First-principles data

We ran DFT (r2SCAN) on SnF3 (C2/c) and found that its elastic constant C44 is 23.7 GPa, its elastic constant C55 is 33.5 GPa, its elastic constant C66 is 15.2 GPa, its elastic constant C15 is -6.4 GPa, its elastic constant C25 is 14.7 GPa and its elastic constant C35 is 11.5 GPa.
When C4H10CuN2O4 (No. 12) is calculated with r2SCAN+rVV10, the elastic constant C11 is 66.0 GPa, the elastic constant C12 is 9.6 GPa, the elastic constant C13 is 26.8 GPa, the elastic constant C22 is 51.9 GPa, the elastic constant C23 is 13.5 GPa and the elastic constant C33 is 73.9 GPa.
We ran DFT (r2SCAN) on La8NiSn2 (No. 12) and found that its elastic constant C11 is 65.7 GPa, its elastic constant C12 is 37.7 GPa, its elastic constant C13 is 29.2 GPa, its elastic constant C22 is 74.1 GPa, its elastic constant C23 is 29.6 GPa and its elastic constant C33 is 62.0 GPa.
We ran DFT (r2SCAN) on CaAuAl4Ge2 (R-3m) and found that its elastic constant C11 is 155 GPa, its elastic constant C12 is 50.1 GPa, its elastic constant C13 is 39.0 GPa, its elastic constant C33 is 125 GPa, its elastic constant C44 is 44.1 GPa and its elastic constant C14 is 12.3 GPa.
We ran DFT (r2SCAN) on NbNiSi (Pnma) and found that its elastic constant C11 is 371 GPa, its elastic constant C12 is 164 GPa, its elastic constant C13 is 123 GPa, its elastic constant C22 is 329 GPa, its elastic constant C23 is 179 GPa and its elastic constant C33 is 362 GPa.
We ran DFT (r2SCAN) on CaPdSeO6 (No. 149) and found that its elastic constant C11 is 272 GPa, its elastic constant C12 is 124 GPa, its elastic constant C13 is 65.0 GPa, its elastic constant C33 is 135 GPa, its elastic constant C44 is 49.7 GPa and its elastic constant C15 is -12.0 GPa.
When KTe2F9 (No. 2) is calculated with r2SCAN+rVV10, the elastic constant C11 is 36.1 GPa, the elastic constant C12 is 14.5 GPa, the elastic constant C13 is 17.9 GPa, the elastic constant C22 is 38.2 GPa, the elastic constant C23 is 25.2 GPa and the elastic constant C33 is 45.6 GPa.
When NiIr3 (No. 44) is calculated with DFT (r2SCAN), the elastic constant C44 is 96.2 GPa, the elastic constant C55 is 171 GPa and the elastic constant C66 is 97.9 GPa.